First-principles data

Crystal, Case, Functional, Remark, Result
neutral B–N bond hydrolysis in B(OH)2–NHSiH3 (SiBN cluster model) in water, "microsolvated by 3 additional waters, in pure water, associative channel", ωB97M-V/C-PCM//B3LYP-D4, this method missed its lab check, "reactant-complex free energy at 25 °C, referenced to the free reactants 12.7 kJ/mol; Gibbs free energy of the first intermediate (adduct) relative to the separated reactants at 25 °C 70.5 kJ/mol; Gibbs free energy of TS2 (3 H transfers) relative to the separated reactants at 25 °C 90.6 kJ/mol; second-intermediate free energy referenced to the free reactants (adduct, 25 °C) 24.8 kJ/mol; Gibbs energy ΔG of the B–N bond-breaking transition state TS3 at 25 °C referenced to infinitely separated reactants 32.8 kJ/mol; G_rel of the product complex (25 °C, reference: infinitely separated reactants) -2.1 kJ/mol"
neutral Ge–Si bond hydrolysis in GeHF2–SiH3 (SiGe cluster model) in water, "microsolvated by 3 additional waters, in pure water, associative channel", LC-ωPBE-D3(BJ)/SMD//B3LYP-D4, this method missed its lab check, "reactant-complex free energy at 25 °C, referenced to the free reactants 17.4 kJ/mol; Gibbs free energy of the first transition state (Ge-O bond formation and H transfer) relative to the separated reactants at 25 °C 66.8 kJ/mol; Gibbs free energy of the intermediate (adduct) relative to the separated reactants at 25 °C 30.7 kJ/mol; free-energy change from the separated reactants to the second transition state (Ge–Si bond scission accompanied by hydrogen transfer) at 25 °C 172.8 kJ/mol; G_rel of the product complex (25 °C, reference: infinitely separated reactants) 1.2 kJ/mol"
the aqueous cleavage of the Si-O bond of SiH(OH)2-OSiH3 (a cluster model of hydrogen silsesquioxane) by HF with H3O⁺, "3 further explicit waters, etchant at 1 mol/L, its parts already together, associative path", DLPNO-CCSD(T)/CBS//B3LYP-D4 plus ωB97M-V/SMD solvation, this method missed its lab check, "reactant-complex free energy at 25 °C, referenced to the free reactants 31.5 kJ/mol; Gibbs free energy of the first transition state (Si-F bond formation and H transfer) relative to the separated reactants at 25 °C 64.4 kJ/mol; Gibbs free energy of the first intermediate (adduct) relative to the separated reactants at 25 °C 47.0 kJ/mol; Gibbs free energy of the second transition state (H transfer) relative to the separated reactants at 25 °C 49.0 kJ/mol; second-intermediate free energy referenced to the free reactants (adduct, 25 °C) 38.1 kJ/mol; G_rel of the product complex (25 °C, reference: infinitely separated reactants) 8.5 kJ/mol"
ethylenediamine-assisted hydrolysis of the Si–Ge bond in Si(GeH3)(OH)2-GeH3 (SiGe cluster model) in aqueous solution, "3 additional explicit water molecules, 1 M etchant, associative mechanism", ωB97M-V/SMD//B3LYP-D4, this method missed its lab check, "reactant-complex free energy at 25 °C, referenced to the free reactants 1.3 kJ/mol; Gibbs free energy of the first transition state (Si-O bond formation and H transfer) relative to the separated reactants at 25 °C 39.6 kJ/mol; Gibbs free energy of the first intermediate (adduct) relative to the separated reactants at 25 °C 22.7 kJ/mol; Gibbs free energy of the second intermediate (bond cleaved, new group on the central atom) relative to the separated reactants at 25 °C -20.6 kJ/mol; ΔG(separated reactants → H-transfer TS3) at 25 °C 0.9 kJ/mol; G_rel of the product complex (25 °C, reference: infinitely separated reactants) -93.9 kJ/mol"
"aqueous Ge(GeH3)(SiH3)(OH)-SiH3 + HF reaction (Ge–Si cleavage, SiGe cluster model)", "explicit solvation by 3 extra waters, 1 molar etchant, direct channel, not via an adduct", LC-ωPBE-D3(BJ)/SMD//B3LYP-D4, this method missed its lab check, "reactant-complex free energy at 25 °C, referenced to the free reactants 15.7 kJ/mol; G(TS) − G(separated reactants) for Ge–F bond making, Ge–Si bond breaking and 2 H transfers at 25 °C 165.2 kJ/mol; G_rel of the product complex (25 °C, reference: infinitely separated reactants) -1.4 kJ/mol"
"aqueous Ge(OH)3-SiH3 + HF2⁻ reaction (Ge–Si cleavage, SiGe cluster model)", "3 additional explicit water molecules, 1 M etchant, associative mechanism", LC-ωPBE-D3(BJ)/SMD//B3LYP-D4, this method missed its lab check, "reactant-complex free energy at 25 °C, referenced to the free reactants 17.3 kJ/mol; Gibbs free energy of the first transition state (Ge-F bond formation) relative to the separated reactants at 25 °C 48.7 kJ/mol; Gibbs free energy of the first intermediate (adduct) relative to the separated reactants at 25 °C 28.4 kJ/mol; ΔG‡(TS2) with respect to the separated reactants for Ge–Si bond scission at 25 °C 165.2 kJ/mol; Gibbs free energy of the second intermediate (bond cleaved, new group on the central atom) relative to the separated reactants at 25 °C 155.5 kJ/mol; Gibbs free energy of TS3 (2 H transfers) relative to the separated reactants at 25 °C 168.2 kJ/mol"
aqueous oxidation of the Si-Si bond of SiH3-SiH3 (a cluster model of silicon) by H2O2 with NH3, "3 extra explicit H2O, preassociated etchant at 1 mol/L, multistep oxidation", ωB97M-V/SMD//B3LYP-D4, this method missed its lab check, "reactant-complex free energy at 25 °C, referenced to the free reactants 31.1 kJ/mol; Gibbs free energy of the first transition state (Si-O bond formation) relative to the separated reactants at 25 °C 59.3 kJ/mol; Gibbs free energy of the intermediate (adduct) relative to the separated reactants at 25 °C 53.2 kJ/mol; G_rel of TS2 (Si–O formation, Si–Si and O–O scission, 25 °C, zero at isolated reactants) 86.2 kJ/mol; G_rel of the product complex (25 °C, reference: infinitely separated reactants) -474.0 kJ/mol"
"Ti-N scission by HCl at an oxidized Ti nitride surface (aqueous, cluster model Ti(OH)3-NH2)", "pathway with the new ligand coordinating to the metal first, 3 additional explicit waters, preformed etchant complex at 1 mol/L", r2SCAN-D4/SMD//B3LYP-D4, this method missed its lab check; includes the metal's uptake of water; the metal may hold too few waters, "reactant-complex free energy at 25 °C, referenced to the free reactants -47.5 kJ/mol; Gibbs free energy of the first transition state (Ti-Cl bond formation) relative to the separated reactants at 25 °C 59.8 kJ/mol; Gibbs free energy at 25 °C of intermediate Int1 (after the metal binds a new ligand other than water, before bond cleavage) referenced to the infinitely separated reactants 44.4 kJ/mol; Gibbs free energy of TS2 (2 H transfers) relative to the separated reactants at 25 °C 41.6 kJ/mol; G_rel of intermediate 2 after coordination of a new non-water ligand to the metal and before bond cleavage (25 °C, reference: separated reactants) -39.4 kJ/mol; Gibbs energy ΔG of the Ti–N bond-breaking transition state TS3 at 25 °C referenced to infinitely separated reactants -7.9 kJ/mol"